Compound, Method, Remark, Result
Fm-3m Ca(110) on Cmcm Fe3Al2Si4(021), r²SCAN+rVV10, -, work of separation (WoS) 2.13 J/m^2; shortest distance across the interface 2.70 Å; work function of Ca minus that of Fe3Al2Si4 -1.93 eV
Immm Nb3B4(001) on R3m BaTiO3(11-20), r²SCAN+rVV10, this method failed a lab check: work of separation, work of separation (WoS) 2.24 J/m^2